First-principles data

Task: estimate the WC result for MnFePtNi [Cmmm] (at 4.5 GPa).
Answer: electronic density of states near the Fermi level (within about 0.2 eV) 1.076 states/eV per atom, spin polarisation of the electronic states near the Fermi level -8.92 % and largest atomic spin magnetic moment 2.553 Bohr magnetons

Task: estimate the GGA-PBEsol result for La₂AuAgAl₆ [P4mm, #99] (uniaxial strain ∥ [010]: +1%).
Answer: electronic density of states near the Fermi level (within about 0.2 eV) 0.259 states/eV per atom, total energy per atom referenced to zero strain 0.704 meV/atom and uniaxial stress (tension positive) 1.143 GPa

Task: estimate the DFT-LDA result for silver indium selenide [R3̄m, #166].
Answer: electronic density of states near the Fermi level (within about 0.2 eV) 0.377 states/eV per atom and average vF 4.944 10⁵ m/s

Q: What does r²SCAN give for Ti3IrSi4 [Pm] (-0.5% biaxial strain in the (001) plane)?
A: The electronic density of states near the Fermi level (within about 0.2 eV) is 0.496 states/eV per atom, the total energy per atom referenced to zero strain is 0.657 meV/atom and the average of the two in-plane principal stresses (tension taken as positive) is -1.286 GPa.

Q: What does LAK give for W4Ag [Fmmm] (+2.4% biaxial strain in the (001) plane)?
A: The electronic density of states near the Fermi level (within about 0.2 eV) is 0.538 states/eV per atom.

Task: estimate the GGA-PBEsol result for LaFePtGe₂ [I4̄m2, #119].
Answer: electronic density of states near the Fermi level (within about 0.2 eV) 0.950 states/eV per atom, spin polarisation of the electronic states near the Fermi level -39.66 % and largest atomic spin magnetic moment 2.241 Bohr magnetons

Q: What does DFT-LDA give for CuRuRhNiAl₄ [Pmm2, #25] (sheared by +2.25% between the [100] and [010] axes)?
A: The electronic density of states near the Fermi level (within about 0.2 eV) is 0.463 states/eV per atom.

Q: What does GGA-PBE give for NbVN2 [P4/mmm]?
A: The electronic density of states near the Fermi level (within about 0.2 eV) is 0.715 states/eV per atom and the average vF is 4.796 10⁵ m/s.